Computed values

[PET-OMat-S (machine-learned potential)] scandium nickel zinc silicide Sc₂NiZnSi₂ (Pmm2, No. 25): volume = 15.9 Å³/atom
[MN15] K₂Mg₂AsBi (P4mm, No. 99): theoretical band gap = 2.03 eV
[DFT-HSE06] Zn₇Se₄S₂Te (Cm, No. 8): theoretical smallest direct gap = 1.865 eV
[PBEsol on HSE06 bands with spin–orbit coupling] AlBP₂ (Pmn2₁, No. 31): electron mobility at 300 K (mean over directions) = 187.3 cm²/(V s), electron mobility at 300 K (along the stress) = 67.67 cm²/(V s), electron mobility at 300 K (across the stress, on average) = 247.1 cm²/(V s), hole mobility at 300 K (mean over directions) = 259.3 cm²/(V s), hole mobility at 300 K (along the stress) = 120.5 cm²/(V s), hole mobility at 300 K (across the stress, on average) = 328.7 cm²/(V s)
[optB88-vdW] YGa (Cmcm): density of states within about 0.2 eV of the Fermi level = 0.849 states/eV per atom
[DFT-r2SCAN] Si₂CN₄ (Aea2, No. 41): lowest optical phonon at the zone centre (negative if imaginary) = 98.95 cm⁻¹
[r²SCAN+rVV10+SOC] Ti₂TaMoNb₂C₆ (C2, No. 5), -1.5% biaxial strain in the (001) plane, other dimensions held: density of states within about 0.4 eV of the Fermi level = 0.312 states/eV per atom, energy relative to the unstrained cell = 11.62 meV/atom, mean in-plane stress, positive in tension = -12.07 GPa
[PBEsol+U] Eu₄MgSe₂Te₃ (R3m, No. 160) (remark: doubtful: the gap is so narrow that the bands may be crossed or inverted): theoretical band gap = 0.11 eV